First-principles data

Task: estimate the DFT (r2SCAN) result for monoclinic LiLa₃Ta₂O₈F₄ (C2/c).
Answer: shear modulus μ 45 GPa and elastic modulus (E) 120 GPa

Q: What does r²SCAN+rVV10 give for MgInO(PO4) (P-1)?
A: The atomic volume is 11.4 Å³ per atom.

Task: estimate the DFT-PBEsol result for monoclinic Ni₂GaSi (P2₁/m).
Answer: atomic volume 12.3 Å³ per atom

Task: estimate the r²SCAN+rVV10 result for triclinic WBS₄ (001) (P1).
Answer: E_vac − E_CBM (semilocal DFT) 3.62 eV and depth of the valence band maximum below the vacuum level in semilocal DFT 5.72 eV

Task: estimate the DFT (r2SCAN) result for TbP (Fm-3m).
Answer: density ρ 6.82 g/cm3, energy relative to competing phases -268 meV/atom and density of states at the Fermi level 0.08 per eV per atom

Task: estimate the r²SCAN+rVV10 result for Cd4Te2SeS (Pm).
Answer: bulk modulus B 48 GPa

Q: What does r²SCAN+U give for triclinic Ba₇BiCu₄Ir₄O₂₄ (P1)?
A: The atomic volume is 13.4 Å³ per atom.

Task: estimate the DFT (r2SCAN) result for monoclinic MgV₂N₃ (Cm).
Answer: shear modulus μ 187 GPa and elastic modulus (E) 443 GPa

Q: What does DFT (r2SCAN) give for a neutral O vacancy in rhombohedral BiAlO3 (R3c)?
A: The net moment change per monovacancy (ΔM_vac) is 0.00 μB.

Task: estimate the G0W0@r²SCAN result for orthorhombic ordered BeTe₀.₂₅S₀.₇₅ (Pmn2₁) (start: r²SCAN).
Answer: min. Eg^dir (G0W0, r2SCAN start) 4.65 eV and Eg,dir − Eg (G0W0 on r2SCAN) 0.15 eV

Task: estimate the RPA, on RPBE's structures result for trigonal Ni₃GeSi₅ (0001) (P-3m1).
Answer: RPA adsorption energy of CO 0.15 eV

Task: estimate the hybrid DFT (HSE06) result for rhombohedral MgCoTi₂O₆ (R3).
Answer: magnetic moment 0.00 Bohr magnetons per atom

Q: What does DFT (r2SCAN) give for HfPd4PtAu4 (Cmmm)?
A: The density ρ is 16.11 g/cm3, the energy relative to competing phases is 15 meV/atom, the cohesive energy is 4.67 eV atom⁻¹ and the density of states at the Fermi level is 0.26 per eV per atom.

Q: What does DFT (r2SCAN) give for monoclinic LaNiGa (20-1) (P2₁/c) (NM calculation)?
A: The surface energy is 1.09 J m-2.

Q: What does hybrid DFT (HSE06) give for monoclinic Ba₄Mo₃O₁₂(AsO₄) (C2)?
A: The calculated bandgap is 0.76 eV.

Q: What does DFT (r2SCAN) give for monoclinic Pb₂YNbO₆ (C2/c)?
A: The calculated bandgap is 2.99 eV.